Compound	Case	Method	Remark	Result
single Si dopant replacing a host atom 2.1 Å under the Mo(110) surface	-	BEEF-vdW on rescaled rev-vdW-DF2 geometries	the same calculation in rev-vdW-DF2 missed its lab check on pure metals	reaction energy ΔE for host + Si(s) → Si-substituted host + Mo(s) -0.34 eV; energy of segregation from the corresponding site 4.4 Å deep to this site (negative if favorable) 0.11 eV
Sb-doped puckered SnSe monolayer, Sb on the Sn sublattice, free-standing	-	HSE06	such sites, shapes and spins missed their lab check	atomic charge of Sb by Bader partitioning, total charge -2 0.12 e
gas-phase dissociative ionization e⁻ + MoOCl(OEt) → MoCl(OEt) + O⁺ + 2 e⁻	-	CCSD(T)//ωB97X-D3(BJ)	not checked against measurements; some of this molecule's thresholds have a large triples correction	thermodynamic threshold energy at 0 K 20.36 eV
otherwise Cl-terminated Si(001)-(2×1)	reaction SiHCl3(g) → SiCl3* + H* (dissociative adsorption) at the two atoms of one dimer (bare Si and bare Si), computational cell spanning 2.36 nm^2	r2SCAN+rVV10	its k-points omit Γ, so the gap may be too wide	calculated pre-reaction bandgap of the thin slab with surface states included 1.16 eV; calculated thin-slab band gap including surface states at the transition state 1.53 eV; calculated HOMO–LUMO gap of the thin slab with adsorbed reaction products (including surface states) 1.84 eV
a-InGaZnO4 at a low density of 5.24 g/cm³	O atom (bonded to 2 In and 1 Ga; 3.20 Å from the defect) at an O vacancy holding two H (charge 0; as two H on metals; the missing O was bonded to 2 In and 2 Zn; nearest metals Zn at 2.1 Å, In at 2.2 Å, Zn at 2.6 Å, In at 3.2 Å and Ga at 3.4 Å)	HSE06 on r2SCAN geometries	such values missed their lab check; a learned potential made the glass; includes a lasting rearrangement of the glass	NQCC C_Q for ¹⁷O 3.56 MHz
wurtzite aluminum nitride	As_N center, defect charge q = 0, n_def = 1 × 10^20 cm^-3, orientation-averaged	HSE06 (partly with r2SCAN force constants) + T-matrix and Boltzmann transport	the same calculation in r2SCAN missed its lab check	κL (300 K, defect mass perturbation only) 165 W/(m K); κL (300 K, defect IFC perturbation only) 193 W/(m K)
amorphous In-Ga-Zn oxide (In:Ga:Zn = 5:1:3)	O atom (bonded to 4 In at 2.16 to 2.35 Å), defect-free, quenched sample 1	HSE06 on r2SCAN geometries	such values missed their lab check; a learned potential made the glass	NQCC C_Q for ¹⁷O -2.49 MHz
adsorbate-free Cu(111)	reaction aniline → NHPh* + H* (dissociative adsorption), 0.88 nm² simulation cell	rev-vdW-DF2//r2SCAN+rVV10	not checked against measurements	adsorption energy before reaction (negative if bound) -0.86 eV; energy of the product relative to the separated reactants -0.06 eV; reaction energy ΔE, separated reactants → product, at the most favorable site found -0.26 eV